Calculated properties

When an In atom (neighbours O at 2.09, 2.10, 2.12, 2.23 and 2.36 Å; nearest metal In at 3.07 Å; 4.68 Å from the defect) at an O vacancy (charge +1; the missing O was bonded to 3 In and 1 Ga; nearest metals Ga at 1.8 Å, In at 2.3 Å, In at 2.4 Å, In at 3.2 Å and In at 3.7 Å) in amorphous ternary oxide containing indium and gallium in a mole ratio of 3 to 1 is calculated with HSE06 on r²SCAN geometries (remark: a learned potential made the glass; it may ionize in a larger cell; this form is never the stable one in HSE06), the l = 0 component of the spin population in the atom's PAW augmentation sphere is 0.005 electrons, the atomic p spin population (PAW sphere) is 0.002 electrons and the d spin density integrated over the atom's PAW sphere is 0.001 electrons. We ran r²SCAN on an O atom (neighbours In at 2.01 Å (which has 4 O), In at 2.11 Å (4 O), In at 2.14 Å (6 O); 2.23 Å from the defect) at an O vacancy (charge +1; the missing O was bonded to 2 In and 1 Zn; nearest metals Zn at 1.9 Å, In at 2.3 Å, In at 2.5 Å, Ga at 3.1 Å and Ga at 3.8 Å) in amorphous InGaZnO4 of low density (5.24 g/cm³) (remark: a learned potential made the glass; this form is never the stable one in HSE06) and found that its l = 0 component of the spin population in the atom's PAW augmentation sphere is 0.007 electrons and its atomic p spin population (PAW sphere) is 0.028 electrons.